MoNi2Al (P4/mmm) by DFT-r2SCAN -> heat of formation -0.3 eV atom⁻¹